YSc3Sb3Te in Amm2 | r²SCAN | mean density of states in a window of roughly ±0.4 eV centred on EF: 0.342 states/eV per atom
NbP2 in C2/m | HSE | volume: 15.7 Å3/atom
BaCu2S2 in I4/mmm, sheared by +3.6% between the [001] and [100] axes | GGA-PBEsol | mean nearest-neighbour (NN) spacing: 2.514 Å | smallest first-neighbour distance of copper: 2.350 Å | maximum first-shell Cu–neighbour separation r_max: 2.377 Å
rhombohedral BiAlO3 in R3c, +1% biaxial strain in the (11-20) plane, other dimensions held | r²SCAN | ΔE vs. the undeformed cell: 1.846 meV atom⁻¹ | average in-plane stress (tensile positive): 3.069 GPa
CdHg2ZnS4 in P1 | optB88-vdW | hole effective mass (harmonic mean over directions): 0.152 m_0
C13H11Br2N2Sb in Cm, at 8 GPa | GGA-PBEsol | calculated minimum direct energy gap: 1.834 eV
Nb6Pt7 in R-3m | r²SCAN | E_f: -0.50 eV per atom
PdS2Br6 in P-1 | r2SCAN+D3(BJ) | volume: 28.7 Å3/atom
α-SnO in P4/nmm, uniaxial [110] strain of -2.4% | HSE06+D3(BJ) | mean density of states in a window of roughly ±0.2 eV centred on EF: 0.043 states/eV per atom | ΔE vs. the undeformed cell: 6.240 meV atom⁻¹ | stress along the uniaxial loading direction (positive for tension): -4.966 GPa
HgGaSe2 in I4/mcm, at a pressure of 8 GPa | optB88-vdW | mean density of states in a window of roughly ±0.2 eV centred on EF: 0.367 states/eV per atom
Nb3VS8 in P-6m2 | r2SCAN+D3(BJ) | net magnetic moment μ: 0.28 μB/atom
NiAgPd2In2 in P3m1, biaxial ε∥ = +2%, (11-20) plane | HSE | mean density of states in a window of roughly ±0.2 eV centred on EF: 0.336 states/eV per atom | ΔE vs. the undeformed cell: 6.014 meV atom⁻¹ | average in-plane stress (tensile positive): 3.130 GPa
Rb3NbO4 in I-42m, +4.5% biaxial strain in the (100) plane | vdW-DF-C09 | calculated minimum direct energy gap: 3.296 eV
V7Rh in Im-3m | GGA-PBEsol | Poisson's ratio (Voigt–Reuss–Hill average): 0.400
VSe in Cmcm | LDA | maximum spin magnetic moment on a single atom: 2.510 Bohr magnetons
MoFeIr2 in Pmmm | AM05 (remark: not the ground state) | mean density of states in a window of roughly ±0.2 eV centred on EF: 0.789 states/eV per atom | Fermi-surface average of vF: 4.130 10⁵ m/s | spin polarization ratio near the Fermi energy: 2.33 % | maximum spin magnetic moment on a single atom: 2.314 Bohr magnetons
Zr2Ni4GaSb in P-3m1, uniaxial [1-100] strain of -1% | r²SCAN | mean transverse strain ε_trans: 0.331 %
RhC6N6H3 in P-31m, biaxial ε∥ = +2.4%, (0001) plane | GLLB-SC (remark: doubtful) | effective mass of electrons: 1.96 m_0
Mo3Te2S2 in C2/m | r²SCAN (remark: doubtful: it includes the strain energy of another functional's geometry) | E_f: -0.39 eV per atom
Sr2TiSnO6 in Fm-3m | SevenNet-0 (machine-learned potential) | volume: 13.1 Å3/atom
CdSnO3 in R-3c | GGA-PBEsol | K0: 170 GPa [measured: CdSnO3 (phase not stated): bulk modulus 185 GPa]
CsAlAsH in P3m1 | PET-OMat-S+D3(BJ) (machine-learned potential) | volume: 24.5 Å3/atom
YInS3 in Cmc21 | r2SCAN+D3(BJ) | optical absorption threshold at 10 per micron: 3.367 eV | 589 nm reflectivity: 19.77 % | refractive index n (λ = 589 nm): 2.601 | extinction coefficient k at 589 nm: 0.000 | refractive index n (λ = 193 nm): 2.411 | extinction coefficient k at 193 nm: 1.352
Pb4CdS2Se3 in R-3m | MS-PBEl | effective mass of electrons: 0.15 m_0